Calculated properties

Si on Nb's site in amorphous Ni60Nb40, mean over sites | RPBE on r2SCAN geometries (remark: not checked against measurements; a learned potential made the glass; only 2 sites gave a value) | E_sub (vs. bulk Si and bulk Nb): -0.39 eV
gaseous TeH(OtBu)⁻, doublet, anion of: (tert-butoxo)hydridotellurium | ωB97X-D3(BJ) | ZPVE: 3.532 eV
gaseous Cr(tmeda)(BH4)2, from the C2/c structure with 2 formula units per primitive unit cell | rev-vdW-DF2 | magnitude of the molecular dipole: 11.56 D | lowest ω_harm: 46 cm-1 | average Cr-N bond distance: 2.173 Å | average Cr-B bond distance: 2.349 Å
β-Si₃N₄(0001) with a NH₂ coverage of 6.0 nm⁻² and a NH coverage of 6.0 nm⁻², etch step (*N)2(*NH)Si(NH2) + HF(g) → (*N)(*NH)SiF(NH2) + *NH (HF breaking the Si-N back bond (to *N)), cell area 1.50 nm² | RPBE//r2SCAN+rVV10 (remark: r2SCAN+rVV10 missed its lab check on barriers; a higher saddle may lie on the way) | reverse activation barrier, E_a,rev: 1.53 eV
beta-Ga2O3 (C2/m), Hf on Ga's site next to Li on Ga's site, charge 0, spin 1/2, on the Ga site with 6 O at a mean 2.00 Å and the Ga site with 6 O at a mean 2.00 Å, about C1 symmetry, nucleus: Ga with 6 O at 1.93 to 2.06 Å, 2.06 Å from the atom with the most spin | HSE06 (remark: the isotropic part lacks core polarization) | smallest-magnitude principal value of the ⁶⁹Ga hyperfine tensor: -43.7 MHz | ⁶⁹Ga A-tensor eigenvalue of intermediate magnitude: -44.2 MHz | principal value of A(⁶⁹Ga) with the greatest magnitude: -45.3 MHz
HCOO adsorbed on Ru(0001) precovered with 1.9 chd per nm², 1.59 nm² cell, chd: 1,3-cyclohexadiene | rev-vdW-DF2 | net charge of the adsorbed species by Bader analysis: -0.65 e | work function change upon adsorption, ΔΦ: -0.09 eV | highest harmonic wavenumber of the adsorbate: 2916 cm-1
shorted metal-ferroelectric-metal structure of Pca2_1 Hf₀.₅Zr₀.₅O₂(001) with Ta-terminated TaN(111) as top and bottom electrodes, film thickness 10 cation planes, ordered cation arrangement, misfit strain taken up by rock-salt TaN, sharp interfaces, no domain walls, P measured from cubic fluorite | LDA on r2SCAN+rVV10 geometries (remark: the same calculation in HSE06 missed its lab check; an electrode reconstructed) | electron barrier height for polarization directed away from the interface: 0.81 eV | Φ_n (P pointing toward the interface): 1.52 eV | depth of the valence-band maximum below the electrode Fermi level (P away from the interface): 3.18 eV | hole injection barrier at the electrode to which the polarization points: 2.47 eV
Al(C₂H₅)₃ surface species on the mixed Al–Sc termination of Al₃Sc(111) with cyclopentadienyl (Cp) preadsorbed at an areal density of 2.5 nm⁻², A = 2.03 nm² | RPBE//rev-vdW-DF2 (remark: the same calculation in rev-vdW-DF2 missed its lab check on clean surfaces; the surface itself rearranges) | surface binding energy of the adsorbate, E_b (negative if bound): 0.71 eV
bare Pt(111), C atom (bonded to H and 2 O) of intact adsorbed HCOOH, coverage 0.94 per nm² | r2SCAN on r2SCAN+rVV10 geometries | initial-state Bader charge of C (no core hole): 1.63 e | Bader charge of C with the core hole (hole charge included): 0.40 e | gain in QTAIM electron population of the adsorbate due to the core hole (exaggerates the charge transfer): 0.83
a-InGaZnO₄, one Ne atom, lowest-energy interstitial site of one cell, centre 1.12 Å from the nearest pristine host atom, shortest contact with the host Ne···O 2.58 Å, static configuration | r2SCAN+rVV10 (remark: a learned potential made the glass; bonds of the glass change) | Ne Bader charge: -0.04 e | maximum atomic displacement of the glass: 1.75 Å | glass deformation energy E_def: 0.40 eV | ΔE_strain remaining in the host after gas removal: 0.38 eV
NbI₅ + SiH₂Cl₂ → Nb(SiHCl₂)I₄ + HI (silylation, gas phase) | ωB97M-V//ωB97X-D3(BJ) (remark: not checked against measurements; an atom bridges the metal and another atom in the product) | enthalpy change from reactants to products at 298 K: 63.2 kJ mol⁻¹ | molar Gibbs energy change on reaction at 100 °C and a pressure of 1 bar: 69.6 kJ mol⁻¹ | molar Gibbs energy change on reaction at 200 °C and a pressure of 1 bar: 71.6 kJ mol⁻¹ | molar Gibbs energy change on reaction at 300 °C and a pressure of 1 bar: 73.5 kJ mol⁻¹ | molar Gibbs energy change on reaction at 400 °C and a pressure of 1 bar: 75.3 kJ mol⁻¹
baddeleyite (ZrO₂), Si dopant on a Zr site neighboring a Ti dopant on a Zr site (Si_Zr–Ti_Zr), charge +1, spin 1/2, about C1 symmetry, nucleus: Si with 4 O at 1.64 to 1.68 Å, part of the defect, 2.83 Å from the atom with the most spin | r2SCAN on HSE06 geometries (remark: a lower, rearranged state exists) | site spin magnetisation (Voronoi-cell integration): -0.005 electrons
Si(CH₃)₃(OH)/W(110) | optB88-vdW//rev-vdW-DF2 (remark: the same calculation in rev-vdW-DF2 missed its lab check on binding energies) | harmonic Gibbs free energy of adsorption at 10 Pa and 200 °C: 0.15 eV | harmonic Gibbs free energy of adsorption at 10 Pa and 300 °C: 0.40 eV | harmonic Gibbs free energy of adsorption at 10 Pa and 400 °C: 0.65 eV
wurtzite AlN (No. 186), vanadium dopant on an Al site, charge -1, spin 3/2, about C1 symmetry, nucleus: Al with 4 N at 1.85 to 1.91 Å, 3.03 Å from the atom with the most spin, mean of 2 alike | PBEsol on HSE06 geometries | ²⁷Al quadrupolar coupling constant: -1.72 MHz | site spin magnetisation (Voronoi-cell integration): 0.008 electrons
reaction AlH(CH3)2* → AlH(CH3)* + CH3* on Al-terminated RuAl(100) precovered with 2.5 Me-amd per nm², 1.61 nm² cell, Me-amd: N,N'-dimethylacetamidinate | r2SCAN+rVV10//rev-vdW-DF2 (remark: the same calculation in rev-vdW-DF2 missed its lab check on clean surfaces' barriers) | intrinsic activation energy of the surface step, from the adsorbed reactant: 1.18 eV | reverse E_a relative to isolated adsorbed products: 0.99 eV | E_TS relative to the gas-phase reactant: -0.84 eV
Ge-I, Al substitutional neighboring a Bi substitutional (Al_Ge–Bi_Ge), at the measured lattice, charge 0, C3v symmetry, local vibrational mode: the highest of 2, 2-fold degenerate | r2SCAN | harmonic vibrational wavenumber: 398 cm-1 | ω_harm (64-site cell, 1 k-point): 404 cm-1
a-Al₂SiO₅, reaction Al-O + NH3 → Al-NH2 + H-O of one molecule with one Al-O bond, 2-bond average, typical sites | rev-vdW-DF2 on r2SCAN+rVV10 geometries (remark: barely checked against measurements; a learned potential made the glass; probably about 0.2 eV too low, to judge by coupled cluster on molecules; the search is unsure in glasses with a metal; at some sites the attacked bond doesn't fully break) | energy of the transition state with respect to the separated reactants (free molecule and glass): 2.80 eV
Si-Si oxidation in the SiF₃-SiH₂F silicon cluster model by H₂O₂(aq), extra explicit H2O: 3, etchant: 1 mol/L, path: alternative to lowest found, mechanism: multistep oxidation | ωB97M-V/SMD//B3LYP-D4 (remark: this method missed its lab check) | Gibbs free energy barrier at 25 °C (largest rise from the reactants or any preceding minimum): 43.4 kJ mol⁻¹
gaseous NiCl2(thf), name: dichloro(tetrahydrofuran)nickel | G0W0@ωB97X-D3(BJ)//ωB97X-D3(BJ) (remark: not checked against measurements) | E_B of occupied level 7 (numbered from the HOMO, degenerate levels grouped): 11.2 eV | E_B of occupied level 8 (numbered from the HOMO, degenerate levels grouped): 11.4 eV | E_B of occupied level 9 (numbered from the HOMO, degenerate levels grouped): 11.4 eV | E_B of occupied level 10 (numbered from the HOMO, degenerate levels grouped): 11.5 eV | E_B of occupied level 11 (numbered from the HOMO, degenerate levels grouped): 11.7 eV | E_B of occupied level 12 (numbered from the HOMO, degenerate levels grouped): 11.7 eV
gas-phase oxidative addition of H₂S to Pt(CH₃)₂ to form PtH(CH₃)₂(SH) | PW6B95-D3(BJ)//ωB97X-D3(BJ) (remark: the same calculation in ωB97M-V missed its lab check on transition metals' reaction enthalpies; a species has a lower, rearranged form; the path may end in a higher isomer of the product) | enthalpy change from reactants to products at 298 K: -56.3 kJ mol⁻¹
the reaction Si3H8* → SiH3SiH2SiH2* + H* on Ni/Si-terminated NiSi(111) precovered with 6.9 Cl per nm², 1.16 nm² cell | r2SCAN+rVV10//rev-vdW-DF2 (remark: not checked against measurements; an adsorbed state may be short-lived; the layer rearranges into a higher form than its reference, and a lower one may exist) | Δ_rE for separately adsorbed species: -0.25 eV
a-In-Ga-O (cation ratio In:Ga = 1:2), H atom (of a hydroxyl; nearest O at 0.970 and 1.94 Å; its O has In at 2.18 Å (which has 5 O), In at 2.21 Å (5 O)) at interstitial H (charge -1; as a hydroxyl; nearest metals Ga at 2.3 Å, In at 2.5 Å, In at 2.5 Å, In at 2.8 Å and Ga at 3.1 Å) | LAK on r2SCAN geometries (remark: such values missed their lab check, which had only other elements; a learned potential made the glass; metals trap two of the electrons, and in HSE06 such forms are almost never as stable as charge +1; includes a lasting rearrangement of the glass) | ²H quadrupole coupling constant C_Q: 0.274 MHz | EFG tensor asymmetry: 0.12
dissociation of adsorbed CH₃C(O)CHC(CH₂)O into adsorbed CH₂C(O)CHC(CH₂)O and H on Rh(100) | optB88-vdW//rev-vdW-DF2 (remark: the same calculation in rev-vdW-DF2 missed its lab check) | intrinsic activation energy of the surface step, from the adsorbed reactant: 0.34 eV
Zn₂SnO₄ (P₄₁₂₂) with In replacing 6.25% of the Zn atoms, i.e. 1.5×10²¹ In atoms per cm³, uncharged dopants in a regular array, each next to 6 oxygen atoms, r2SCAN lattice as before doping, point symmetry 2 at the dopant, SOC ignored | TASK on r2SCAN geometries (remark: not checked against measurements; another form is close in energy, and other methods may prefer it) | Ω_cell × rms electron–dopant matrix element M_kk′ for k and k′ 0.81 Å⁻¹ apart at 1.69 eV from the band edge: 41 eV Å³